First-principles data

ωB97M-V/C-PCM//B3LYP-D4 predicts that the aqueous cleavage of the Ge-Ge bond of GeH(GeH3)2-GeH3 (a cluster model of germanium) by HF (3 further explicit waters, etchant at 1 mol/L, direct path with no adduct) (remark: this method missed its lab check) has a Gibbs free energy of the reactant complex relative to the separated reactants at 25 °C of 47.0 kJ/mol, a free-energy barrier from the separated reactants for Ge–F bond formation and Ge–Ge bond cleavage with 4 hydrogen transfers at 25 °C of 178.5 kJ/mol and a Gibbs energy ΔG of the post-reactive complex relative to the reactants at infinite separation (25 °C) of 62.3 kJ/mol.
r²SCAN-D4/SMD//B3LYP-D4 predicts that Si–O scission by HF2⁻(aq) at the Si(OH)2-O linkage of the ring cluster Si(OH)2O(SiH2O) representing strained SiO2 (with 3 extra explicit water molecules and 1 M etchant, via an associative route) (remark: this method missed its lab check) has a Gibbs free energy of the reactant complex relative to the separated reactants at 25 °C of -0.7 kJ/mol, a ΔG‡(TS1) vs. separated reactants (Si–F formation + H transfer, 25 °C) of 11.3 kJ/mol, a relative Gibbs energy of the intermediate adduct (25 °C, separated reactants taken as zero) of -38.2 kJ/mol, a relative Gibbs energy of TS2 (Si-O cleavage and H transfer, 25 °C, separated reactants = 0) of -37.4 kJ/mol and a Gibbs energy ΔG of the post-reactive complex relative to the reactants at infinite separation (25 °C) of -113.0 kJ/mol.
LC-ωPBE-D3(BJ)/SMD//B3LYP-D4 predicts that aqueous Ge-Si scission with HF2⁻ as the etching species (Ge(SiH3)3-SiH3 cluster for SiGe) (explicit solvation by 3 extra waters, 1 molar etchant, direct channel, not via an adduct) (remark: this method missed its lab check) has a Gibbs free energy of the reactant complex relative to the separated reactants at 25 °C of 31.5 kJ/mol, a Gibbs energy of the transition state relative to the separated reactants (Si-F forms, Ge-F forms, Ge-Si breaks and H transfer, 25 °C) of 194.5 kJ/mol and a Gibbs energy ΔG of the post-reactive complex relative to the reactants at infinite separation (25 °C) of 53.2 kJ/mol.
ωB97M-V/C-PCM//B3LYP-D4 gives Si–Si oxidation in SiF3–Si(SiH3)3 (Si cluster model) by CH3COOOH(aq) (stepwise oxidative pathway, 1 M etchant, 3 added explicit waters) (remark: this method missed its lab check) a Gibbs free energy of the reactant complex relative to the separated reactants at 25 °C of 28.7 kJ/mol, a ΔG‡(TS1) vs. separated reactants (Si–O formation + H transfer, 25 °C) of 43.7 kJ/mol, a relative Gibbs energy of the intermediate adduct (25 °C, separated reactants taken as zero) of 36.1 kJ/mol, a Gibbs energy at 25 °C of the second activated complex (formation of Si–O, scission of Si–Si and O–O, transfer of hydrogen) taking the separated reactants as zero of 59.7 kJ/mol and a Gibbs energy ΔG of the post-reactive complex relative to the reactants at infinite separation (25 °C) of -468.1 kJ/mol.
LC-ωPBE-D3(BJ)/SMD//B3LYP-D4 gives the aqueous cleavage of the Si-H bond of Si-H at a corner of a ten-atom cage cut from silicon and capped with H, as on a (111) face (a cluster model of silicon) by OH⁻ (with 3 extra explicit water molecules and 1 M etchant, via an associative route) (remark: this method missed its lab check) a Gibbs free energy of the reactant complex relative to the separated reactants at 25 °C of 30.6 kJ/mol, a relative Gibbs energy of TS1 (Si-O formation, 25 °C, separated reactants taken as zero) of 68.9 kJ/mol, a relative Gibbs energy of the intermediate adduct (25 °C, separated reactants taken as zero) of 48.7 kJ/mol, a free energy of the second transition state (Si–H bond breaking with 2 hydrogen transfers) with respect to the isolated reactants at 25 °C of 107.8 kJ/mol and a Gibbs energy ΔG of the post-reactive complex relative to the reactants at infinite separation (25 °C) of -49.5 kJ/mol.
r²SCAN-D4/SMD//B3LYP-D4 predicts that the wet-etch step in which aqueous F⁻ with NH4⁺ cleaves the Si-Si bond of SiH(SiH3)2-SiH3 (cluster model of Si) (3 extra explicit H2O, [preassociated etchant] = 1 M, associative mechanism) (remark: this method missed its lab check) has a Gibbs free energy of the reactant complex relative to the separated reactants at 25 °C of 26.4 kJ/mol, a relative Gibbs energy of TS1 (Si-F formation, 25 °C, separated reactants taken as zero) of 73.6 kJ/mol, a ΔG for forming the first intermediate, an adduct, from the separate reactants at 25 °C of 64.2 kJ/mol, a Gibbs energy of the second transition state relative to the separated reactants (Si-O forms and Si-Si breaks, 25 °C) of 131.6 kJ/mol, a Gibbs energy of the 2nd intermediate with respect to the infinitely separated reactants at 25 °C (bond ruptured, new group attached to the centre) of 128.3 kJ/mol and a G_rel of the 3rd TS (H transfer, T = 25 °C, zero at separated reactants) of 119.7 kJ/mol.
ωB97M-V/C-PCM//B3LYP-D4 gives Si–N bond cleavage by aqueous H2F3⁻ in the silicon nitride cluster model Si(NHSiH3)2(OH)-NHSiH3 (with 3 extra explicit water molecules and 1 M etchant, via an associative route) (remark: this method missed its lab check) a Gibbs free energy of the reactant complex relative to the separated reactants at 25 °C of 21.3 kJ/mol, a relative Gibbs energy of TS1 (Si-F formation, 25 °C, separated reactants taken as zero) of 58.1 kJ/mol, a relative Gibbs energy of the intermediate adduct (25 °C, separated reactants taken as zero) of 15.8 kJ/mol and a Gibbs energy ΔG of the post-reactive complex relative to the reactants at infinite separation (25 °C) of -32.8 kJ/mol.
ωB97M-V/C-PCM//B3LYP-D4 predicts that the breaking of the Ge-Si bond in a cluster model of SiGe, GeF3-SiH3, on reaction with HF in the aqueous phase (with 3 extra explicit water molecules and 1 M etchant, via an associative route) (remark: this method missed its lab check) has a Gibbs free energy of the reactant complex relative to the separated reactants at 25 °C of 12.6 kJ/mol, a ΔG‡(TS1) vs. separated reactants (Ge–F formation + H transfer, 25 °C) of 17.3 kJ/mol, a relative Gibbs energy of the intermediate adduct (25 °C, separated reactants taken as zero) of 16.2 kJ/mol, a Gibbs energy of the second transition state relative to the separated reactants (Ge-O forms, Ge-Si breaks and H transfer, 25 °C) of 188.9 kJ/mol and a Gibbs energy ΔG of the post-reactive complex relative to the reactants at infinite separation (25 °C) of -14.8 kJ/mol.
ωB97M-V/SMD//B3LYP-D4 predicts that the reaction Si(OH)3-OTi(OH)3 + H3PO4 (aqueous Si–O cleavage, Ti silicate cluster model) (with 3 extra explicit water molecules and 1 M etchant, via an associative route) (remark: this method missed its lab check; includes the metal's uptake of water; the metal may hold too few waters; forms with a further bridge, which can be much lower, were left out) has a Gibbs free energy of the reactant complex relative to the separated reactants at 25 °C of 15.7 kJ/mol, a relative Gibbs energy of TS1 (Si-O formation, 25 °C, separated reactants taken as zero) of 63.3 kJ/mol, a ΔG for forming the first intermediate, an adduct, from the separate reactants at 25 °C of 51.7 kJ/mol, a ΔG of TS2 vs. separated reactants (H transfer, 25 °C) of 74.3 kJ/mol, a ΔG(IM2) relative to isolated reactants (adduct, T = 25 °C) of 55.5 kJ/mol and a TS3 free energy vs. free reactants (H transfer with Si-O bond rupture, 25 °C) of 73.1 kJ/mol.
ωB97M-V/C-PCM//B3LYP-D4 predicts that Sn–O hydrolysis (cluster: Sn(OH)3-OSn(OH)3, model for: SnO2, reagent and solvent: water) (2 extra explicit H2O, pure water, hydrolysis reaction) (remark: this method missed its lab check; includes the metal's uptake of water; the metal may hold too few waters; forms with a further bridge, which can be much lower, were left out) has a Gibbs free energy of the reactant complex relative to the separated reactants at 25 °C of -81.6 kJ/mol and a Gibbs energy ΔG of the post-reactive complex relative to the reactants at infinite separation (25 °C) of -33.6 kJ/mol.
ωB97M-V/C-PCM//B3LYP-D4 gives the aqueous cleavage of the Ga-O bond of [Ga(H2O)5-OH2]³⁺ by water (3 further explicit waters, in pure water, water exchange) (remark: this method missed its lab check; continuum solvation is poor at so high a charge) a Gibbs free energy of the reactant complex relative to the separated reactants at 25 °C of -71.5 kJ/mol, a free energy change from the separate reactants to the Ga-O bond-breaking transition state at 25 °C of -4.4 kJ/mol and a Gibbs energy ΔG of the post-reactive complex relative to the reactants at infinite separation (25 °C) of -63.9 kJ/mol.
ωB97M-V/C-PCM//B3LYP-D4 predicts that Si–N bond cleavage by aqueous H2F3⁻ in the silicon nitride cluster model Si(NH2)3-NH2 (with 3 extra explicit water molecules and 1 M etchant, via an associative route) (remark: this method missed its lab check) has a Gibbs free energy of the reactant complex relative to the separated reactants at 25 °C of 7.1 kJ/mol, a relative Gibbs energy of TS1 (Si-F formation, 25 °C, separated reactants taken as zero) of 31.8 kJ/mol, a relative Gibbs energy of the intermediate adduct (25 °C, separated reactants taken as zero) of -30.7 kJ/mol, a relative Gibbs energy of TS2 (Si-N cleavage and H transfer, 25 °C, separated reactants = 0) of -9.7 kJ/mol and a Gibbs energy ΔG of the post-reactive complex relative to the reactants at infinite separation (25 °C) of -67.2 kJ/mol.
PBE0-D3(BJ)/SMD//B3LYP-D4 predicts that the aqueous cleavage of the Ti-N bond of Ti(OH)3-NHTi(OH)3 (a cluster model of the oxidised surface of a nitride of Ti) by H2SO4 (3 further explicit waters, etchant at 1 mol/L, its parts already together, a path on which the metal first binds the new group) (remark: this method missed its lab check; includes the metal's uptake of water; the metal may hold too few waters; forms with a further bridge, which can be much lower, were left out) has a Gibbs free energy of the reactant complex relative to the separated reactants at 25 °C of -50.0 kJ/mol, a relative Gibbs energy of TS1 (Ti-O formation, 25 °C, separated reactants taken as zero) of -38.1 kJ/mol, a relative Gibbs energy of intermediate 1 (bond intact, new group other than H2O on the metal center, 25 °C, separated reactants = 0) of -85.6 kJ/mol, a ΔG of TS2 vs. separated reactants (Ti–O formation, 25 °C) of -57.5 kJ/mol, a Gibbs energy of the 2nd intermediate with respect to the infinitely separated reactants at 25 °C (bond retained, new group other than water coordinated to the metal) of -82.9 kJ/mol and a Gibbs energy ΔG of the post-reactive complex relative to the reactants at infinite separation (25 °C) of -127.2 kJ/mol.
DLPNO-CCSD(T)/CBS//B3LYP-D4 plus ωB97M-V/SMD solvation gives Si-N bond breaking by acid hydrolysis (H3O⁺ in water, Si3N4 cluster model Si(NHSiH3)2(OH)-NHSiH3) (with 3 extra explicit water molecules and 1 M etchant, via an associative route) (remark: this method missed its lab check) a Gibbs free energy of the reactant complex relative to the separated reactants at 25 °C of 20.5 kJ/mol, a relative Gibbs energy of TS1 (Si-O formation, 25 °C, separated reactants taken as zero) of 49.5 kJ/mol, a relative Gibbs energy of the intermediate adduct (25 °C, separated reactants taken as zero) of 40.3 kJ/mol, a relative free energy of TS2 at 25 °C (Si-N cleavage, separated reactants taken as zero) of 46.6 kJ/mol and a Gibbs energy ΔG of the post-reactive complex relative to the reactants at infinite separation (25 °C) of -28.3 kJ/mol.
r²SCAN-D4/SMD//B3LYP-D4 predicts that the aqueous cleavage of the Si-Si bond of SiH(SiH3)2-SiH3 (a cluster model of silicon) by acid hydrolysis with H3O⁺ (3 further explicit waters, etchant at 1 mol/L, direct path with no adduct) (remark: this method missed its lab check; probably too high, as the hydronium must stay beside the bond) has a Gibbs free energy of the reactant complex relative to the separated reactants at 25 °C of 33.7 kJ/mol, a free-energy barrier from the separated reactants for Si–O bond formation and Si–Si bond cleavage with 2 hydrogen transfers at 25 °C of 183.6 kJ/mol and a Gibbs energy ΔG of the post-reactive complex relative to the reactants at infinite separation (25 °C) of 2.1 kJ/mol.
PBE0-D3(BJ)/SMD//B3LYP-D4 gives the aqueous cleavage of the In-P bond of In(OH)2(H2O)-PH2 (a cluster model of InP) by HF2⁻ (3 further explicit waters, etchant at 1 mol/L, a path on which the metal first binds the new group) (remark: this method missed its lab check; includes the metal's uptake of water; the metal may hold too few waters) a Gibbs free energy of the reactant complex relative to the separated reactants at 25 °C of -16.8 kJ/mol, a relative Gibbs energy of TS1 (In-F formation, 25 °C, separated reactants taken as zero) of 4.2 kJ/mol, a relative Gibbs energy of intermediate 1 (bond intact, new group other than H2O on the metal center, 25 °C, separated reactants = 0) of -26.4 kJ/mol, a ΔG of TS2 vs. separated reactants (H transfer, 25 °C) of 41.8 kJ/mol, a Gibbs energy of the 2nd intermediate with respect to the infinitely separated reactants at 25 °C (bond retained, new group other than water coordinated to the metal) of 20.0 kJ/mol and a ΔG(separated reactants → In-P cleavage TS3) at 25 °C of 29.0 kJ/mol.